Simulation summary

compound & case & functional & remark & result \\
\hline
diffusion of the pair of substitutional Si and a vacancy on Ru sites along the Σ3 (112)[1-10] symmetric tilt grain boundary in CsCl-type RuAl & - & DFT-PBEsol & not checked against measurements; the defect's lowest form includes an antisite, and might come apart & energy of the defect at the boundary minus that of the same defect in bulk RuAl -1.34 eV \\
Cd–Se bond oxidation in Cd(OH)(H$_2$O)$_2$-SeH (CdSe cluster model) by aqueous Br$_2$ & multistep oxidation in 1 M etchant with 3 extra explicit solvent waters & LC-ωPBE-D3(BJ)/SMD//B3LYP-D4 & this method missed its lab check; includes the metal's uptake of water; the metal may hold too few waters & ΔG of the reactant complex vs. separated reactants (25 °C) 7.7 kJ/mol; ΔG of INT2 relative to the separated reactants (bond intact, oxidant cleaved, no new non-water ligand on the metal, 25 °C) -88.6 kJ/mol; Gibbs energy of the third intermediate relative to the separated reactants (with the bond whole and no new group other than water on the metal after the oxidant has split, 25 °C) -93.6 kJ/mol; free energy of the fourth transition state (forming the Cd–Br bond) with respect to the isolated reactants at 25 °C -90.5 kJ/mol; Gibbs energy of the fourth intermediate relative to the separated reactants (with the bond whole and a new group other than water on the metal after the oxidant has split, 25 °C) -108.7 kJ/mol; ΔG of the product complex vs. separated reactants (25 °C) -166.8 kJ/mol \\